1. InS3Sc (P2_1/m), +1.5% [010] uniaxial strain: HSE06+D3 a-axis length 6.455 angstrom, length of lattice vector b 3.905 angstrom, c 9.999 angstrom, ρ_calc 3.415 g/cm³, ⟨d_NN⟩ 2.461 angstrom, minimum first-shell coordination distance d_min of In 2.382 angstrom